Relaxed structures from a DFT study of the reaction O-H* + AlMe2(OiPr) → O-AlMe(OiPr)* + CH4 (first ligand exchange) on hydroxylated monoclinic ZrO2(-111), with 2.3 terminal OH, 2.3 bridging OH and 2.3 H2O per nm²

They can include metastable forms and reference structures, such as a clean host or a free molecule. Learned potentials proposed many of the starting structures, and made any amorphous part.

A slab (AlC4H33O85Zr36), relaxed in r2SCAN+rVV10 with the first 54 atoms held:
159
Lattice="11.9703 0 0 -4.9808 11.1149 0 0 0 27.5" pbc="T T F"
H 5.86 0.413 6.001
H 0.212 4.119 6
H 6.529 7.819 6
H 2.756 1.686 6.136
H 9.077 5.382 6.142
H 3.428 9.094 6.138
O 3.111 2.58 6.241
H 2.304 3.185 6.204
O -2.541 6.278 6.242
H 8.622 6.88 6.203
O 3.781 9.988 6.242
H 2.974 10.592 6.203
O 6.649 0.411 6.551
O 0.999 4.117 6.552
O 7.317 7.815 6.551
H 7.423 2.475 6.791
H 1.771 6.178 6.792
H -3.879 9.885 6.791
O 7.936 3.178 7.227
O 2.284 6.882 7.227
O -3.366 10.587 7.227
O 10.723 0.509 7.805
O 5.073 4.215 7.805
O -0.578 7.92 7.805
O 4.259 0.51 7.94
O -1.391 4.214 7.941
O 4.928 7.92 7.941
Zr 9.599 2.321 8.351
Zr 3.822 2.596 8.441
Zr 3.948 6.026 8.35
Zr -1.828 6.301 8.441
Zr -1.702 9.731 8.35
Zr 4.492 10.006 8.441
O 8.315 0.715 8.514
O 2.665 4.42 8.515
O -2.986 8.125 8.513
Zr 6.312 0.16 8.611
O 1.773 2 8.565
Zr 0.662 3.865 8.612
O 8.094 5.705 8.568
Zr 6.982 7.569 8.611
O 2.442 9.41 8.565
Zr 0.514 0.441 8.912
Zr 6.833 4.146 8.912
Zr 1.183 7.851 8.911
O 5.869 2.146 9.228
O 0.219 5.851 9.228
O 6.539 9.556 9.228
O -0.573 2.288 9.497
O 5.747 5.994 9.497
O 0.096 9.698 9.497
O 8.567 3.174 9.825
O 2.917 6.88 9.825
O -2.733 10.584 9.825
O 3.766 2.887 10.492
O -1.88 6.588 10.492
O 4.442 10.298 10.496
O 6.671 0.193 10.879
O 1.023 3.899 10.879
O 7.343 7.624 10.883
O 0.224 0.329 11.049
O 6.534 4.04 11.048
O 0.89 7.741 11.047
Zr 5.517 2.044 11.397
Zr -0.129 5.744 11.397
Zr 6.182 9.452 11.399
O 4.247 0.455 11.663
Zr -0.258 2.34 11.662
O -1.395 4.161 11.679
Zr 6.059 6.056 11.682
O 4.914 7.87 11.653
Zr 0.409 9.749 11.655
O 9.733 1.734 11.824
Zr 8.584 3.563 11.844
O 4.085 5.434 11.844
O -1.577 9.148 11.827
Zr -2.71 10.972 11.844
Zr 2.944 7.255 11.853
Zr 8.47 0.154 12.07
Zr 2.819 3.845 12.078
Zr -2.83 7.553 12.069
O 8.101 5.571 12.428
O 2.454 9.261 12.445
O 1.783 1.854 12.459
O 7.309 1.999 12.595
O 1.662 5.698 12.614
O -3.999 9.411 12.649
O 4.559 2.992 12.98
O -1.067 6.726 12.971
O 5.263 10.428 12.992
O -0.267 2.632 13.7
O 6.053 6.425 13.707
O 0.391 10.075 13.688
O 8.907 3.607 13.992
O 3.268 7.3 14.027
O -2.416 11.015 14.005
O 8.099 0.05 14.205
O 2.463 3.736 14.236
O -3.163 7.448 14.217
Zr 1.489 1.745 14.618
Zr 7.798 5.455 14.586
Zr 2.163 9.155 14.574
Zr 7.661 2.018 14.843
Zr -3.646 9.416 14.833
O 5.649 1.45 14.944
O 6.55 3.855 14.881
O 0.002 5.167 14.894
Zr 2.021 5.718 14.856
Zr 4.51 3.29 15.027
Zr -1.134 6.982 15.012
O 0.92 7.585 14.98
O 6.354 8.874 15.027
Zr 5.173 10.732 15.028
O 0.272 0.158 15.124
Zr -1.28 3.572 15.157
Zr -0.614 10.981 15.16
Zr 5.052 7.272 15.273
O 9.708 1.677 15.522
O 4.048 5.366 15.587
O -1.616 9.099 15.588
O 3.92 9.145 15.625
O 3.257 1.68 15.702
O -2.377 5.388 15.688
O 6.799 6.32 16.185
O 0.414 2.78 16.256
O 1.069 10.144 16.266
H 0.913 3.526 16.648
H 1.578 10.875 16.666
O 7.328 1.706 16.906
O 1.615 5.33 16.904
O -3.828 8.753 17
O 5.26 3.314 17.231
H 6.046 2.686 17.267
H 5.653 4.198 17.273
H 0.324 6.336 17.284
O -0.441 6.988 17.252
H -0.018 7.856 17.316
H -2.911 8.758 17.305
O 5.508 10.591 17.308
H 8.133 1.68 17.432
H 2.402 5.281 17.455
H 2.788 7.548 17.547
H 5.512 9.613 17.506
H 6.387 10.929 17.515
Al 7.172 7.332 17.562
O 5.457 7.943 17.66
H 3.11 9.123 18.274
C 3.164 8.046 18.443
H 8.851 5.89 18.766
C 4.585 7.626 18.768
H 4.615 6.536 18.916
C 7.98 6.462 19.106
H 2.502 7.783 19.272
H 7.308 5.751 19.598
H 8.338 7.148 19.878
H 5.045 9.399 19.9
C 5.081 8.314 20.028
H 6.104 8.02 20.265
H 4.448 8.051 20.876

A slab (AlC4H33O85Zr36), relaxed in r2SCAN+rVV10 with the first 54 atoms held:
159
Lattice="11.9703 0 0 -4.9808 11.1149 0 0 0 27.5" pbc="T T F"
H 5.86 0.413 6.001
H 0.212 4.119 6
H 6.529 7.819 6
H 2.756 1.686 6.136
H 9.077 5.382 6.142
H 3.428 9.094 6.138
O 3.111 2.58 6.241
H 2.304 3.185 6.204
O -2.541 6.278 6.242
H 8.622 6.88 6.203
O 3.781 9.988 6.242
H 2.974 10.592 6.203
O 6.649 0.411 6.551
O 0.999 4.117 6.552
O 7.317 7.815 6.551
H 7.423 2.475 6.791
H 1.771 6.178 6.792
H -3.879 9.885 6.791
O 7.936 3.178 7.227
O 2.284 6.882 7.227
O -3.366 10.587 7.227
O 10.723 0.509 7.805
O 5.073 4.215 7.805
O -0.578 7.92 7.805
O 4.259 0.51 7.94
O -1.391 4.214 7.941
O 4.928 7.92 7.941
Zr 9.599 2.321 8.351
Zr 3.822 2.596 8.441
Zr 3.948 6.026 8.35
Zr -1.828 6.301 8.441
Zr -1.702 9.731 8.35
Zr 4.492 10.006 8.441
O 8.315 0.715 8.514
O 2.665 4.42 8.515
O -2.986 8.125 8.513
Zr 6.312 0.16 8.612
O 1.773 2 8.566
Zr 0.662 3.864 8.612
O 8.094 5.704 8.568
Zr 6.982 7.569 8.612
O 2.442 9.41 8.565
Zr 0.514 0.441 8.912
Zr 6.834 4.146 8.912
Zr 1.183 7.85 8.912
O 5.869 2.146 9.228
O 0.219 5.851 9.228
O 6.539 9.556 9.228
O -0.573 2.288 9.497
O 5.747 5.994 9.497
O 0.096 9.698 9.497
O 8.567 3.174 9.825
O 2.917 6.88 9.825
O -2.733 10.584 9.825
O 3.774 2.891 10.492
O -1.879 6.589 10.493
O 4.437 10.303 10.49
O 6.675 0.198 10.879
O 1.021 3.917 10.887
O 7.342 7.602 10.876
O 6.54 4.036 11.048
O 0.893 7.739 11.048
O 0.214 0.337 11.05
Zr 5.521 2.041 11.398
Zr -0.138 5.749 11.401
Zr 6.186 9.455 11.395
O 4.254 0.457 11.662
Zr -0.263 2.355 11.699
O -1.405 4.162 11.661
Zr 6.06 6.045 11.655
O 4.918 7.865 11.652
Zr 0.413 9.752 11.658
O 4.077 5.441 11.828
Zr 2.943 7.267 11.841
O -1.564 9.143 11.824
Zr -2.715 10.967 11.834
O 9.737 1.732 11.854
Zr 8.595 3.551 11.858
Zr 8.469 0.143 12.076
Zr 2.822 3.851 12.067
Zr -2.829 7.562 12.067
O 1.79 1.864 12.416
O 8.102 5.556 12.445
O 2.456 9.265 12.449
O 7.313 1.998 12.617
O 1.657 5.705 12.643
O -3.99 9.408 12.589
O 4.575 3.011 12.979
O -1.067 6.714 12.985
O 5.222 10.395 12.977
O -0.244 2.72 13.737
O 6.037 6.377 13.69
O 0.416 10.078 13.69
O 8.924 3.604 14.042
O 3.256 7.312 13.997
O -2.38 11.016 13.98
O 8.11 0.034 14.232
O 2.475 3.739 14.225
O -3.201 7.469 14.199
Zr 1.507 1.727 14.548
Zr 7.808 5.453 14.572
Zr 2.167 9.158 14.599
O 0.236 0.146 14.838
Zr 2.008 5.717 14.825
Zr -3.642 9.427 14.838
O 5.658 1.468 14.924
Zr 7.678 2.018 14.862
Zr 4.514 3.285 15.023
O 6.563 3.884 14.969
O 0.027 5.17 15.033
Zr -1.152 7.035 15.032
O 0.936 7.58 15.006
O 6.32 8.858 14.95
Zr 5.18 10.706 15.021
Zr 5.036 7.28 15.167
Zr -0.603 10.988 15.153
Zr -1.268 3.585 15.316
O -1.59 9.099 15.526
O 9.707 1.649 15.563
O 4.007 5.389 15.596
O -2.415 5.465 15.621
O 3.269 1.681 15.684
O 3.926 9.094 15.703
O 0.449 2.481 16.233
O 6.712 6.432 16.272
O 1.072 10.159 16.265
H 7.22 7.161 16.676
H 1.578 10.891 16.67
O 7.292 1.662 16.918
H 0.916 2.998 16.897
O -3.97 9.119 16.903
O 1.664 5.264 17.007
H 11.372 0.541 17.184
O -0.631 7.009 17.234
O 5.968 10.782 17.203
H 5.994 2.656 17.286
O 5.215 3.29 17.254
H 5.614 4.169 17.324
H 6.733 10.132 17.256
H 9.009 3.585 17.447
H -0.197 7.858 17.384
H -3.163 9.099 17.428
H 8.079 1.592 17.468
O -1.019 4.23 17.523
H 2.491 5.215 17.497
Al 0.126 5.551 17.932
H 8.971 5.965 18.083
C 9.717 3.948 18.212
H 10.351 1.947 18.728
C 9.097 5.186 18.833
C 9.945 2.834 19.216
H 8.118 4.936 19.247
H -2.253 5.566 19.648
H 9.008 2.561 19.708
C 0.65 5.693 19.81
H 1.404 6.477 19.947
H -1.321 3.162 19.983
H 1.104 4.765 20.174
H -0.165 5.931 20.498

A slab (AlC4H33O85Zr36), relaxed in r2SCAN+rVV10 with the first 54 atoms held:
159
Lattice="11.9703 0 0 -4.9808 11.1149 0 0 0 27.5" pbc="T T F"
H 5.86 0.413 6.001
H 0.212 4.119 6
H 6.529 7.819 6
H 2.756 1.686 6.136
H 9.077 5.382 6.142
H 3.428 9.094 6.138
O 3.111 2.58 6.241
H 2.304 3.185 6.204
O -2.541 6.278 6.242
H 8.622 6.88 6.203
O 3.781 9.988 6.242
H 2.974 10.592 6.203
O 6.649 0.411 6.551
O 0.999 4.117 6.552
O 7.317 7.815 6.551
H 7.423 2.475 6.791
H 1.771 6.178 6.792
H -3.879 9.885 6.791
O 7.936 3.178 7.227
O 2.284 6.882 7.227
O -3.366 10.587 7.227
O 10.723 0.509 7.805
O 5.073 4.215 7.805
O -0.578 7.92 7.805
O 4.259 0.51 7.94
O -1.391 4.214 7.941
O 4.928 7.92 7.941
Zr 9.599 2.321 8.351
Zr 3.822 2.596 8.441
Zr 3.948 6.026 8.35
Zr -1.828 6.301 8.441
Zr -1.702 9.731 8.35
Zr 4.492 10.006 8.441
O 8.315 0.715 8.514
O 2.665 4.42 8.515
O -2.986 8.125 8.513
Zr 6.312 0.16 8.612
O 1.773 2 8.566
Zr 0.662 3.864 8.612
O 8.094 5.704 8.568
Zr 6.982 7.569 8.612
O 2.442 9.41 8.565
Zr 0.514 0.441 8.912
Zr 6.834 4.146 8.912
Zr 1.183 7.85 8.912
O 5.869 2.146 9.228
O 0.219 5.851 9.228
O 6.539 9.556 9.228
O -0.573 2.288 9.497
O 5.747 5.994 9.497
O 0.096 9.698 9.497
O 8.567 3.174 9.825
O 2.917 6.88 9.825
O -2.733 10.584 9.825
O 3.771 2.885 10.494
O -1.883 6.598 10.492
O 4.445 10.295 10.49
O 6.672 0.214 10.883
O 1.02 3.897 10.877
O 7.345 7.606 10.88
O 0.222 0.331 11.048
O 6.543 4.034 11.048
O 0.884 7.744 11.05
Zr 5.512 2.041 11.395
Zr -0.135 5.751 11.397
Zr 6.193 9.448 11.398
O 4.245 0.461 11.661
Zr -0.26 2.338 11.66
O -1.402 4.159 11.658
Zr 6.06 6.047 11.658
O 4.923 7.865 11.669
Zr 0.409 9.762 11.69
O 9.727 1.734 11.827
Zr 8.594 3.559 11.839
O 4.082 5.438 11.825
Zr 2.933 7.267 11.843
O -1.566 9.142 11.846
Zr -2.707 10.961 11.857
Zr 8.474 0.138 12.065
Zr 2.815 3.86 12.066
Zr -2.831 7.556 12.079
O 1.781 1.853 12.45
O 8.107 5.559 12.447
O 2.459 9.276 12.422
O 7.304 1.999 12.642
O 1.655 5.703 12.596
O -3.986 9.407 12.618
O 4.582 3.017 12.984
O -1.094 6.696 12.983
O 5.251 10.416 12.976
O -0.286 2.662 13.697
O 6.065 6.365 13.693
O 0.408 10.114 13.711
O 8.904 3.602 13.991
O 3.26 7.301 13.99
O -2.383 11.018 14.045
O 8.142 0.044 14.212
O 2.448 3.755 14.202
O -3.193 7.441 14.24
Zr 1.489 1.747 14.584
Zr 7.822 5.448 14.589
Zr 2.148 9.162 14.583
Zr 7.648 2.006 14.815
Zr 2.007 5.721 14.848
O -0.003 5.148 14.949
O 0.905 7.556 14.9
O 6.335 8.866 14.929
Zr -3.627 9.428 14.871
O 0.236 0.181 14.958
O 5.664 1.478 15.002
Zr 4.495 3.308 15.011
O 6.592 3.868 15.011
Zr -1.139 6.994 15.029
Zr 5.182 10.688 15.021
Zr 5.036 7.28 15.147
Zr -1.29 3.568 15.17
Zr -0.605 10.977 15.294
O 4.057 5.378 15.535
O 9.636 1.698 15.619
O -1.592 9.055 15.571
O 3.238 1.76 15.661
O -2.401 5.38 15.703
O 3.954 9.087 15.674
O 1.232 10.071 16.167
O 0.386 2.72 16.278
O 6.699 6.416 16.279
H 0.9 3.439 16.69
H 7.209 7.125 16.712
O 1.668 5.402 16.912
O -4.012 9.157 16.93
O 7.286 1.475 17.061
H 5.632 4.376 17.2
O -0.404 6.986 17.237
O 5.867 10.719 17.247
H 11.222 0.494 17.322
O 5.189 3.514 17.272
H 0.385 6.358 17.265
H -0.012 7.868 17.307
H 6.667 10.103 17.278
H 5.909 2.865 17.394
O 4.621 0.276 17.512
H 8.155 1.538 17.478
H 2.464 5.4 17.452
H -3.236 9.149 17.498
Al 1.409 11.068 17.589
H 2.617 0.419 17.837
C 3.53 0.306 18.438
H -1.492 9.256 18.513
H 3.642 2.428 18.79
H 3.306 10.27 19.086
C -1.51 10.106 19.2
C 2.224 10.382 19.218
C 3.643 1.501 19.361
H 1.839 9.392 19.482
H -2.419 10.049 19.804
H 4.573 1.445 19.936
H -0.651 10.013 19.869
H 2.81 1.515 20.066
H 2.073 11.023 20.092
